Calculated properties

PBE gives PdAg₃(100) surface (I4/mmm) (slab thickness = 6.2 Å) a mean nearest-neighbour distance of 2.839 Å, a height difference between the highest and lowest nuclei in the film of 4.111 Å and a minimum atomic pair distance r_min of 2.813 Å.